## Pb₄Te₃Se (space group Pm-3m)
PBEsol results
remark: doubtful: the cell and its end members may not have kept one structure
excess enthalpy over a mechanical mixture of Fm-3m PbSe and Fm-3m PbTe: 22.73 meV per atom

## Pb₄TeSe₃ (space group Pm-3m)
r²SCAN results
excess enthalpy over a mechanical mixture of Fm-3m PbSe and Fm-3m PbTe: 27.97 meV per atom

## Pb₂TeSe (space group P4/mmm)
LDA results
remark: doubtful: the cell and its end members may not have kept one structure
excess enthalpy over a mechanical mixture of Fm-3m PbSe and Fm-3m PbTe: 34.37 meV per atom